Computed values

Fr4HfTe4 (I-42m), (110) surface, 5.5 Å film by DFT-HSE06 -> calculated band-gap energy 2.3 eV
NbS8Sn2Zr (Pm) by rev-vdW-DF2 -> DOS near EF (about ±0.4 eV) 0.227 states/eV per atom
Pd6Pt2V (Fmmm) by MS-PBEl -> calculated band-gap energy 0.0 eV
Cu2BiInSe4 (I-42m), neutral Se vacancy, 32-atom cell by HISS -> calculated largest energy gap near the Fermi level 1.140 eV, calculated HOMO-LUMO gap 1.140 eV